compound; symmetry; functional; result
Al2Mg2BaN4; Cm; r²SCAN + spin-orbit coupling; "valence-band spin-splitting energy 5 meV; spin splitting of the conduction band 0.00 meV"
C5H5O3N; P-1; r²SCAN + spin-orbit coupling; "valence-band spin-splitting energy 0.00 meV; linear spin-splitting coefficient for holes 0.00 eV Å; spin splitting of the conduction band 0.00 meV; conduction-band spin-splitting constant α 0.00 eV Å"
C11H17NO; C2; r²SCAN + spin-orbit coupling; "valence-band spin-splitting energy 0.00 meV; spin splitting of the conduction band 0.00 meV"
C10H10ClNO3; P-1; r²SCAN + spin-orbit coupling; "valence-band spin-splitting energy 0.00 meV; linear spin-splitting coefficient for holes 0.00 eV Å; spin splitting of the conduction band 0.00 meV; conduction-band spin-splitting constant α 0.00 eV Å"
Na2SbO(OH)5; P-1; r²SCAN + spin-orbit coupling; "valence-band spin-splitting energy 0.00 meV; linear spin-splitting coefficient for holes 0.00 eV Å; spin splitting of the conduction band 0.00 meV; conduction-band spin-splitting constant α 0.00 eV Å"
TlCeNbO5; C2/c; r²SCAN + spin-orbit coupling; "valence-band spin-splitting energy 0.00 meV; linear spin-splitting coefficient for holes 0.00 eV Å; spin splitting of the conduction band 0.00 meV; conduction-band spin-splitting constant α 0.00 eV Å"
AuRb2I; R-3m; r²SCAN + spin-orbit coupling; "valence-band spin-splitting energy 0.00 meV; linear spin-splitting coefficient for holes 0.00 eV Å; spin splitting of the conduction band 0.00 meV; conduction-band spin-splitting constant α 0.00 eV Å"
SnGaON; Pca21; r²SCAN + spin-orbit coupling; "valence-band spin-splitting energy 0.00 meV; spin splitting of the conduction band 0.00 meV; conduction-band spin-splitting constant α 0.15 eV Å"
RhLiCl4; P2/m; r²SCAN + spin-orbit coupling; "valence-band spin-splitting energy 0.00 meV; linear spin-splitting coefficient for holes 0.00 eV Å; spin splitting of the conduction band 0.00 meV; conduction-band spin-splitting constant α 0.00 eV Å"
CsSbCl6; C2/c; r²SCAN + spin-orbit coupling; "valence-band spin-splitting energy 0.00 meV; linear spin-splitting coefficient for holes 0.00 eV Å; spin splitting of the conduction band 0.00 meV; conduction-band spin-splitting constant α 0.00 eV Å"
AlAuLa2Se5; Cmc21; r²SCAN + spin-orbit coupling; "valence-band spin-splitting energy 40 meV; linear spin-splitting coefficient for holes 0.23 eV Å; spin splitting of the conduction band 0.00 meV"
C5H9ClN6O2; P21; r²SCAN + spin-orbit coupling; "valence-band spin-splitting energy 0.00 meV; spin splitting of the conduction band 0.00 meV"
BiCO3F; P-62m; r²SCAN + spin-orbit coupling; "valence-band spin-splitting energy 0.00 meV; spin splitting of the conduction band 0.00 meV"
RbGeSbBr6; P312; r²SCAN + spin-orbit coupling; "valence-band spin-splitting energy 39 meV; spin splitting of the conduction band 10 meV; conduction-band spin-splitting constant α 0.24 eV Å"
TiGaSbO6; P42nm; r²SCAN + spin-orbit coupling; "valence-band spin-splitting energy 0.00 meV; spin splitting of the conduction band 0.00 meV"
Ga2BiSbO8; Cmmm; r²SCAN + spin-orbit coupling; "valence-band spin-splitting energy 0.00 meV; linear spin-splitting coefficient for holes 0.00 eV Å; spin splitting of the conduction band 0.00 meV; conduction-band spin-splitting constant α 0.00 eV Å"